Simulation summary

PBE gives Al2As2GaP [P3m1] (+1.5% biaxial strain parallel to (0001)) a total energy per atom referenced to zero strain of 4.820 meV/atom and an average in-plane stress (tensile positive) of 2.265 GPa.
PBEsol predicts that Pb8PdZn [C222] (+1.6% biaxial strain parallel to (010)) has a maximum first-shell bond length around lead of 3.027 Å and an εzz (z normal to the (010) plane) of -2.009 %.